First-principles data

We ran r²SCAN on Ba3HfSe5 (space group P-1) and found that its atomic volume is 32 Å³ per atom.
We ran r2SCAN+U on NaLaMn2O6 (space group Pmma) and found that its atomic volume is 11 Å³ per atom.
When MnCrF7 (space group C2) is calculated with r2SCAN+U+rVV10, the atomic volume is 11 Å³ per atom.
We ran r2SCAN+rVV10 on ScC3N5 (space group P21/c) and found that its atomic volume is 10 Å³ per atom.
We ran r²SCAN on NaAuHfO3 (space group C2/m) (no spin) and found that its atomic volume is 14 Å³ per atom.
We ran r2SCANh on SrMn2As2 (space group I4/mmm) and found that its atomic volume is 22 Å³ per atom.
When La3MoO6 (space group P63/mcm) is calculated with r²SCAN, the atomic volume is 19 Å³ per atom.
When HfCoRhSn (space group F-43m) is calculated with r²SCAN, the atomic volume is 16 Å³ per atom.
We ran r²SCAN on Ba6Si (space group P21/c) and found that its atomic volume is 55 Å³ per atom.
We ran r2SCAN+rVV10 on YbSiBr6 (space group P-1) and found that its atomic volume is 35 Å³ per atom.
When AgBS2 (space group I-42d) is calculated with r2SCANh, the atomic volume is 16 Å³ per atom.
We ran r²SCAN on TlAgCd2O4 (space group P4/mmm) and found that its atomic volume is 13 Å³ per atom.
When CuV4O10 (space group C2/m) is calculated with r²SCAN, the atomic volume is 12 Å³ per atom.
We ran r2SCAN+rVV10 on Mn2Sc2Se5 (space group Cm) and found that its atomic volume is 22 Å³ per atom.